Relaxed structures from a DFT study of C on Ga's site at the As core of the Frank partial of vacancy type in GaAs (F-43m)

They can include metastable forms and reference structures, such as a clean host or a free molecule. Learned potentials proposed many of the starting structures, and made any amorphous part.

The defect in the dipole's cell (As308CGa307, charge +2, net moment 1 μB), relaxed in r2SCAN:
616
Lattice="21.3215 -21.2769 -1.8854 20.0624 21.2769 1.9412 0 0 16.0337" pbc="T T T"
Ga 10.257 -3.682 -0.054
Ga 26.355 -11.071 0.031
As 26.314 -8.608 0.039
Ga 28.552 -7.631 0.007
Ga 7.863 -6.67 0.039
As 21.712 -5.31 0.05
As 28.529 -5.22 0.025
Ga 24.016 -4.553 0.043
As 7.893 -4.205 0.026
Ga 30.557 -3.87 0.041
Ga 3.346 -2.989 0.024
As 24.094 -2.116 0.037
Ga 29.533 -1.695 0.034
Ga 26.357 -1.23 0.023
Ga 12.614 -0.739 0.038
As 3.471 -0.515 0.03
As 19.108 -18.331 0.091
Ga 21.495 -17.577 0.092
As 21.603 -15.116 0.069
Ga 23.971 -14.358 0.053
Ga 16.956 -14.095 0.076
As 24.019 -11.89 0.052
As 17.016 -11.628 0.069
Ga 19.365 -10.946 0.065
Ga 12.441 -10.412 0.076
As 19.389 -8.493 0.059
As 12.452 -7.955 0.083
Ga 21.714 -7.757 0.054
Ga 14.815 -7.379 0.056
As 33.104 -7.34 0.066
Ga 35.319 -6.187 0.073
As 14.836 -4.936 0.053
Ga 17.188 -4.326 0.056
As 35.294 -3.685 0.064
Ga 37.656 -2.821 0.063
As 17.232 -1.9 0.068
Ga 19.552 -1.167 0.057
As 37.714 -0.333 0.051
As 12.641 1.625 0.758
Ga 27.516 -14.41 1.933
As 27.537 -11.859 2.03
As 29.781 -8.161 2.026
Ga 25.17 -7.783 2.043
As 25.161 -5.33 2.044
Ga 27.418 -4.4 2.029
As 4.489 -3.861 2.034
Ga 6.872 -3.216 2.042
As 27.721 -1.966 2.032
Ga 22.99 -1.255 2.047
Ga 16.065 -1.06 2.046
As 7.119 -0.722 2.04
As 34.065 -0.286 2.046
Ga 4.758 0.255 2.016
Ga 31.866 0.999 2.031
As 22.974 1.175 2.039
As 16.209 1.342 2.043
Ga 25.287 1.945 2.033
Ga 18.495 2.115 2.036
As 4.899 2.728 1.995
As 32.154 3.479 2.022
Ga 7.239 3.573 1.999
Ga 34.541 4.037 2.024
As 25.291 4.353 2.021
As 18.492 4.545 2.009
Ga 27.64 4.92 2.019
As 11.418 5.017 2.015
Ga 13.903 5.328 2.034
Ga 20.8 5.309 2.01
As 7.565 6.007 1.98
As 34.66 6.522 2.012
As 27.728 7.353 2.006
As 14.194 7.717 1.991
As 20.846 7.746 1.993
Ga 30.109 7.855 2.008
Ga 23.167 8.474 1.997
Ga 16.429 8.648 1.994
As 9.733 10.028 1.968
As 30.134 10.312 1.999
As 23.194 10.915 1.986
As 16.348 11.078 1.976
Ga 11.83 11.501 1.974
Ga 25.536 11.587 1.99
Ga 18.656 11.895 1.979
As 25.561 14.032 1.978
As 18.655 14.344 1.966
Ga 20.993 15.106 1.971
As 21.041 17.56 1.96
As 22.67 -18.412 2.104
Ga 17.941 -17.48 2.095
As 25.136 -15.165 2.063
As 18.076 -15.002 2.08
Ga 20.44 -14.274 2.075
As 20.505 -11.81 2.067
As 13.56 -11.337 2.07
Ga 22.849 -11.054 2.054
Ga 15.912 -10.711 2.073
Ga 29.711 -10.628 2.071
As 22.859 -8.594 2.055
As 15.93 -8.255 2.07
As 8.964 -7.581 2.052
Ga 18.28 -7.619 2.065
Ga 11.312 -6.98 2.058
Ga 31.894 -6.733 2.071
As 18.294 -5.177 2.062
As 11.316 -4.491 2.055
Ga 20.613 -4.455 2.057
As 31.885 -4.232 2.057
Ga 13.715 -4.097 2.063
Ga 34.061 -2.899 2.061
As 20.678 -2.015 2.053
As 13.674 -1.678 2.063
Ga 38.952 0.469 2.054
C 10.367 8.229 2.12
As 12.615 1.685 3.251
As 10.781 7.262 3.697
As 19.965 20.881 3.948
Ga 26.323 -11.069 4.033
As 26.307 -8.605 4.05
As 12.456 -7.94 4.039
Ga 28.528 -7.593 4.034
As 28.513 -5.192 4.043
Ga 3.346 -2.977 4.034
As 17.221 -1.883 4.041
Ga 29.525 -1.688 4.022
Ga 19.543 -1.158 4.04
As 3.479 -0.5 4.01
Ga 1.151 0.395 3.998
As 30.528 0.502 4.041
Ga 35.36 0.532 4.041
As 26.389 1.141 4.048
Ga 21.838 2.019 4.038
Ga 14.98 2.175 3.951
As 8.48 2.622 3.985
As 35.62 3.059 4.033
Ga 10.864 3.399 4.029
Ga 3.735 3.638 3.981
As 28.729 4.115 4.044
As 21.891 4.454 4.022
Ga 31.12 4.477 4.04
As 15.096 4.564 3.999
Ga 24.208 5.186 4.038
Ga 17.388 5.375 4.009
As 31.217 6.934 4.019
Ga 33.584 7.479 4.021
As 24.273 7.615 4.003
As 17.475 7.805 4.011
Ga 26.617 8.266 3.989
Ga 13.015 8.416 3.953
Ga 19.773 8.6 4.012
As 26.651 10.699 3.988
As 12.959 10.821 3.989
As 19.77 11.044 3.989
Ga 29.026 11.236 4
Ga 22.097 11.796 3.991
Ga 15.204 11.855 3.986
As 22.126 14.248 3.979
As 15.177 14.313 3.967
Ga 24.478 14.949 3.986
Ga 17.498 15.164 3.97
As 17.513 17.624 3.957
Ga 19.88 18.408 3.961
As 19.107 -18.333 4.105
Ga 21.493 -17.578 4.106
As 21.594 -15.116 4.085
Ga 23.953 -14.351 4.066
Ga 16.959 -14.1 4.085
As 23.999 -11.887 4.063
As 17.022 -11.632 4.075
Ga 19.373 -10.948 4.075
Ga 12.448 -10.398 4.058
As 19.395 -8.495 4.069
Ga 21.723 -7.762 4.064
Ga 14.816 -7.36 4.077
As 33.083 -7.394 4.075
Ga 7.868 -6.655 4.061
Ga 35.293 -6.212 4.08
As 21.72 -5.313 4.061
As 14.83 -4.911 4.082
Ga 24.026 -4.56 4.056
Ga 17.184 -4.31 4.061
As 7.9 -4.183 4.064
Ga 30.55 -3.86 4.06
As 35.286 -3.699 4.064
Ga 37.647 -2.827 4.072
As 24.098 -2.122 4.055
Ga 26.364 -1.242 4.053
Ga 12.626 -0.671 4.068
As 37.71 -0.336 4.057
Ga 8.231 0.107 4.126
As 19.526 1.276 4.068
Ga 10.263 -3.647 4.155
As 10.323 -1.213 4.789
Ga 28.603 1.826 4.801
Ga 9.448 7.582 5.826
As 7.351 6.187 5.896
As 29.77 -8.119 6.05
As 4.47 -3.861 6.041
Ga 4.657 0.34 6.021
Ga 31.926 0.876 6.044
As 22.923 1.165 6.042
Ga 25.208 1.904 6.039
Ga 18.345 2.131 6.049
As 4.95 2.825 5.986
As 32.153 3.414 6.032
Ga 7.371 3.628 5.994
Ga 34.528 4.027 6.037
As 25.325 4.335 6.027
As 18.472 4.554 6.032
Ga 13.877 5.126 6.017
Ga 27.66 5.055 6.026
Ga 20.788 5.297 6.026
As 34.662 6.514 6.027
As 27.713 7.451 6.015
As 14.017 7.567 5.977
As 20.871 7.737 6.011
Ga 30.112 7.875 6.016
Ga 23.186 8.479 6.011
Ga 16.283 8.561 5.991
As 9.586 10.062 5.952
As 30.143 10.328 6.007
As 23.203 10.919 5.997
As 16.316 11.016 5.989
Ga 11.716 11.411 5.981
Ga 25.549 11.576 6
Ga 18.627 11.865 5.991
As 25.571 14.028 5.992
As 18.642 14.322 5.977
Ga 20.984 15.098 5.98
As 21.04 17.557 5.967
As 22.692 -18.403 6.112
Ga 17.941 -17.478 6.106
As 25.141 -15.151 6.079
As 18.079 -15 6.094
Ga 20.445 -14.272 6.094
Ga 27.486 -14.308 6.05
As 20.51 -11.809 6.083
As 27.502 -11.799 6.066
As 13.552 -11.316 6.075
Ga 22.854 -11.053 6.079
Ga 15.913 -10.722 6.077
Ga 29.676 -10.577 6.075
As 22.865 -8.593 6.073
As 15.932 -8.271 6.069
Ga 25.18 -7.789 6.069
As 8.983 -7.586 6.059
Ga 18.278 -7.618 6.071
Ga 11.365 -7.095 6.068
Ga 31.895 -6.727 6.078
As 25.167 -5.335 6.064
As 18.288 -5.177 6.066
As 11.404 -4.659 6.065
Ga 20.607 -4.458 6.062
Ga 27.426 -4.412 6.069
As 31.886 -4.224 6.067
Ga 13.722 -3.962 6.069
Ga 6.831 -3.176 6.055
Ga 34.076 -2.915 6.07
As 20.644 -2.019 6.056
As 27.74 -1.977 6.062
As 13.808 -1.487 6.079
Ga 22.962 -1.265 6.053
Ga 16.169 -1.003 6.053
As 6.911 -0.639 6.064
As 34.126 -0.316 6.055
Ga 38.957 0.465 6.064
As 15.991 1.405 6.073
As 12.012 3.562 6.169
As 10.362 -1.185 7.321
Ga 28.602 1.824 7.275
As 10.691 6.912 7.763
Ga 8.318 0.198 7.94
As 14.832 -4.922 8.048
As 7.912 -4.182 8.035
Ga 10.27 -3.623 7.967
Ga 3.355 -2.959 8.042
Ga 26.357 -1.24 8.048
As 3.493 -0.473 8.05
Ga 1.158 0.402 8.033
As 30.524 0.497 8.042
As 26.387 1.142 8.033
As 19.53 1.276 8.026
Ga 21.84 2.019 8.043
As 8.573 2.819 8.01
As 35.621 3.055 8.042
Ga 3.767 3.65 7.995
As 28.729 4.119 8.012
Ga 10.669 4.378 8.042
As 21.89 4.454 8.034
Ga 31.121 4.478 8.019
Ga 24.207 5.186 8.014
Ga 17.369 5.366 8.049
As 31.218 6.935 8.018
Ga 33.58 7.494 8.024
As 24.273 7.615 8.021
As 17.452 7.797 7.992
Ga 12.815 8.256 7.952
Ga 26.616 8.264 8.038
Ga 19.753 8.596 7.997
As 12.899 10.709 7.964
As 26.651 10.697 8.015
As 19.768 11.04 7.994
Ga 29.024 11.235 8.011
Ga 15.136 11.797 7.978
Ga 22.094 11.794 7.997
As 22.122 14.247 7.986
As 15.153 14.275 7.969
Ga 24.472 14.948 7.989
Ga 17.477 15.147 7.975
As 17.507 17.615 7.964
Ga 19.88 18.409 7.969
As 19.987 20.884 7.959
As 19.114 -18.332 8.11
Ga 21.504 -17.574 8.113
As 21.613 -15.112 8.102
Ga 23.98 -14.345 8.104
Ga 16.959 -14.094 8.095
As 24.009 -11.883 8.095
As 17.022 -11.627 8.085
Ga 26.334 -11.063 8.105
Ga 19.373 -10.944 8.086
Ga 12.443 -10.407 8.09
As 26.32 -8.604 8.085
As 19.394 -8.492 8.077
As 12.454 -7.948 8.095
Ga 21.722 -7.759 8.077
Ga 28.563 -7.634 8.109
Ga 14.816 -7.368 8.061
As 33.077 -7.419 8.074
Ga 7.873 -6.654 8.054
Ga 35.282 -6.228 8.084
As 21.716 -5.311 8.068
As 28.533 -5.221 8.082
Ga 24.022 -4.56 8.068
Ga 17.182 -4.306 8.067
Ga 30.561 -3.872 8.086
As 35.283 -3.71 8.078
Ga 37.643 -2.833 8.08
As 24.092 -2.122 8.056
As 17.214 -1.879 8.077
Ga 29.529 -1.699 8.064
Ga 19.537 -1.158 8.068
Ga 12.666 -0.574 8.09
As 37.709 -0.341 8.069
Ga 35.36 0.528 8.068
As 15.085 4.542 8.06
Ga 14.91 2.141 8.197
As 12.546 1.768 8.883
Ga 9.429 7.6 9.715
As 7.368 6.171 9.946
As 14.091 7.691 9.945
As 9.554 10.049 9.945
Ga 11.699 11.377 9.949
As 4.503 -3.848 10.042
Ga 6.888 -3.189 10.036
As 7.161 -0.675 10.012
Ga 4.805 0.305 10.027
Ga 31.867 0.995 10.05
As 22.97 1.177 10.048
Ga 25.283 1.947 10.045
As 4.966 2.807 10.015
As 32.155 3.476 10.038
Ga 7.361 3.595 10.002
Ga 34.541 4.037 10.042
As 25.289 4.354 10.035
Ga 27.639 4.92 10.035
Ga 20.795 5.31 10.04
As 34.663 6.522 10.03
As 27.731 7.352 10.023
As 20.838 7.747 10.018
Ga 30.111 7.855 10.025
Ga 23.161 8.478 10.019
Ga 16.339 8.62 9.981
As 30.138 10.312 10.015
As 23.199 10.919 10.004
As 16.326 11.056 9.982
Ga 25.541 11.594 10.008
Ga 18.634 11.885 9.99
As 25.572 14.041 9.994
As 18.649 14.337 9.98
Ga 20.99 15.11 9.987
As 21.048 17.568 9.977
As 22.692 -18.407 10.12
Ga 17.941 -17.479 10.11
As 25.181 -15.164 10.114
As 18.079 -15.001 10.1
Ga 20.445 -14.274 10.103
Ga 27.547 -14.328 10.1
As 20.507 -11.81 10.094
As 27.557 -11.829 10.116
As 13.561 -11.337 10.083
Ga 22.851 -11.053 10.1
Ga 15.912 -10.708 10.084
As 22.862 -8.593 10.085
As 15.928 -8.252 10.076
As 29.819 -8.234 10.111
Ga 25.178 -7.791 10.093
As 8.967 -7.582 10.063
Ga 18.277 -7.614 10.077
Ga 11.314 -6.976 10.069
Ga 31.904 -6.776 10.093
As 25.163 -5.336 10.077
As 18.29 -5.172 10.07
As 11.321 -4.488 10.064
Ga 20.608 -4.451 10.069
Ga 27.422 -4.412 10.084
As 31.899 -4.264 10.082
Ga 13.723 -4.103 10.066
Ga 34.061 -2.913 10.077
As 20.669 -2.011 10.062
As 27.717 -1.975 10.067
As 13.683 -1.697 10.061
Ga 22.982 -1.252 10.06
Ga 16.062 -1.052 10.079
As 34.064 -0.293 10.062
Ga 38.951 0.467 10.069
As 16.224 1.348 10.072
Ga 18.501 2.115 10.058
As 18.488 4.546 10.054
Ga 13.982 5.296 10.078
Ga 29.813 -10.733 10.184
As 11.564 4.791 10.402
As 12.717 1.539 11.416
As 10.868 6.909 11.54
Ga 12.894 8.348 11.922
As 12.456 -7.947 12.049
Ga 3.351 -2.975 12.037
Ga 29.531 -1.7 12.043
As 3.488 -0.495 11.999
Ga 1.159 0.398 12.007
Ga 15.029 2.161 12.008
As 8.534 2.561 12.017
As 35.62 3.057 12.049
Ga 3.767 3.636 12.017
As 21.897 4.453 12.043
As 31.218 6.933 12.035
Ga 33.583 7.48 12.035
As 24.274 7.616 12.019
As 17.413 7.808 12.017
Ga 26.617 8.267 12.004
Ga 19.728 8.597 12.023
As 26.652 10.699 12.004
As 12.902 10.772 11.962
As 19.76 11.043 11.999
Ga 29.028 11.235 12.014
Ga 15.145 11.814 11.976
Ga 22.09 11.796 12.004
As 15.16 14.283 11.973
As 22.128 14.251 11.992
Ga 24.482 14.956 11.998
Ga 17.481 15.15 11.98
As 17.508 17.615 11.97
Ga 19.876 18.407 11.975
As 19.966 20.883 11.963
As 19.109 -18.333 12.116
Ga 21.496 -17.58 12.12
As 21.611 -15.118 12.107
Ga 23.98 -14.358 12.116
Ga 16.954 -14.098 12.099
As 24.014 -11.893 12.104
As 17.015 -11.63 12.09
Ga 26.35 -11.093 12.123
Ga 19.364 -10.946 12.093
Ga 12.447 -10.402 12.071
As 26.326 -8.623 12.095
As 19.387 -8.493 12.083
Ga 21.713 -7.757 12.082
Ga 28.569 -7.646 12.105
As 33.098 -7.45 12.086
Ga 14.817 -7.371 12.089
Ga 7.863 -6.666 12.067
Ga 35.289 -6.232 12.089
As 21.711 -5.309 12.075
As 28.533 -5.233 12.086
As 14.835 -4.929 12.087
Ga 24.015 -4.553 12.073
Ga 17.185 -4.319 12.078
As 7.895 -4.196 12.061
Ga 30.556 -3.874 12.078
As 35.288 -3.714 12.077
Ga 37.646 -2.831 12.085
As 24.09 -2.117 12.068
As 17.227 -1.893 12.06
Ga 19.547 -1.162 12.059
Ga 26.354 -1.234 12.067
Ga 12.656 -0.786 12.109
As 37.709 -0.339 12.071
Ga 8.23 0.06 12.135
As 30.528 0.495 12.058
Ga 35.359 0.529 12.056
As 26.385 1.146 12.061
As 19.544 1.271 12.082
Ga 21.85 2.019 12.055
Ga 10.971 3.156 12.129
As 28.73 4.112 12.058
Ga 31.12 4.477 12.054
As 15.081 4.558 12.095
Ga 24.212 5.187 12.054
Ga 17.377 5.375 12.061
Ga 10.26 -3.681 12.169
As 10.324 -1.26 12.808
Ga 28.604 1.822 12.815
Ga 9.831 6.411 13.736
As 9.819 9.645 13.941
Ga 29.864 -10.82 13.969
As 4.454 -3.883 14.05
Ga 4.635 0.286 14.038
As 4.94 2.757 14.022
As 32.153 3.414 14.047
Ga 7.366 3.461 14.029
As 25.331 4.337 14.042
Ga 27.665 5.055 14.04
Ga 20.799 5.299 14.048
As 7.406 5.978 13.99
As 34.658 6.514 14.042
As 27.714 7.451 14.029
As 13.954 7.667 14.005
As 20.857 7.738 14.014
Ga 30.112 7.875 14.031
Ga 23.175 8.477 14.02
Ga 16.255 8.593 14.017
As 30.142 10.327 14.022
As 23.197 10.916 14.009
As 16.304 11.039 13.989
Ga 11.665 11.33 13.971
Ga 25.543 11.57 14.013
Ga 18.622 11.872 13.999
As 25.566 14.021 14.003
As 18.642 14.328 13.987
Ga 20.984 15.1 13.991
As 21.043 17.559 13.978
As 22.68 -18.415 14.124
Ga 17.939 -17.479 14.118
As 25.196 -15.18 14.1
As 18.072 -15 14.105
Ga 20.437 -14.274 14.103
As 27.598 -11.903 14.098
As 20.502 -11.81 14.096
As 13.548 -11.317 14.092
Ga 22.844 -11.052 14.096
Ga 15.907 -10.723 14.095
As 22.855 -8.591 14.085
As 15.927 -8.273 14.089
As 29.84 -8.294 14.081
Ga 25.167 -7.78 14.078
As 8.976 -7.593 14.073
Ga 18.273 -7.623 14.088
Ga 11.362 -7.12 14.082
Ga 31.899 -6.772 14.071
As 25.16 -5.326 14.075
As 18.286 -5.184 14.082
As 11.406 -4.693 14.077
Ga 20.603 -4.459 14.079
Ga 27.417 -4.395 14.069
As 31.897 -4.258 14.077
Ga 13.735 -4.026 14.091
Ga 6.817 -3.227 14.058
Ga 34.076 -2.927 14.08
As 20.647 -2.021 14.073
As 27.736 -1.963 14.064
As 13.833 -1.569 14.104
Ga 22.963 -1.262 14.069
Ga 16.186 -1.034 14.084
As 6.883 -0.712 14.05
As 34.125 -0.322 14.069
Ga 38.96 0.466 14.074
Ga 31.928 0.877 14.058
As 22.928 1.166 14.06
As 16.047 1.377 14.093
Ga 25.211 1.909 14.054
Ga 18.39 2.124 14.071
Ga 34.527 4.028 14.051
As 18.486 4.55 14.061
Ga 13.834 5.256 14.067
Ga 27.611 -14.442 14.223
As 11.443 4.488 14.175
As 10.309 -1.259 15.332
Ga 28.604 1.827 15.288
Ga 8.216 0.06 15.975
Ga 1.15 0.392 16.047
As 26.388 1.15 16.049
Ga 3.752 3.623 16.021
As 28.73 4.12 16.028
As 21.904 4.451 16.049
Ga 31.121 4.479 16.035
Ga 24.216 5.185 16.03
As 31.216 6.935 16.035
Ga 33.578 7.494 16.04
As 24.271 7.614 16.03
As 17.447 7.808 15.998
Ga 19.754 8.594 16.008
As 26.645 10.693 16.03
As 12.942 10.816 15.987
As 19.76 11.039 16.004
Ga 29.019 11.23 16.025
Ga 15.191 11.849 16.001
Ga 22.088 11.787 16.011
As 22.113 14.238 16
As 15.174 14.311 15.987
Ga 24.462 14.932 16.001
Ga 17.497 15.165 15.99
As 17.516 17.627 15.979
Ga 19.888 18.412 15.981
As 19.991 20.885 15.967
As 30.526 0.501 16.056
Ga 35.36 0.528 16.08
As 19.546 1.266 16.054
Ga 21.853 2.017 16.066
As 8.484 2.558 16.084
As 35.619 3.055 16.056
As 15.039 4.576 16.061
Ga 17.355 5.377 16.05
Ga 26.614 8.262 16.05
Ga 12.96 8.413 16.087
Ga 14.995 2.181 16.164
Ga 10.869 3.324 16.24
As 10.778 7.165 16.646
